According to HSE06 at r2SCAN's lattice, vanadium (V, which isn't a vacancy) on Si's site next to interstitial H in 4H-SiC (space group P63mc) (4H polytype, charge +1, C1 but nearly Cs symmetry) has a bond length H-C (at the defect) of 1.095 Å.

According to r²SCAN, the H-H pair (H_i–H_i) in diamond (C) (charge 0, C3v symmetry) has a bond length H-C (the 2nd shortest at the defect) of 1.020 Å, a bond length H-C (the shortest at the defect) of 1.012 Å and a net spin moment of 0 μB.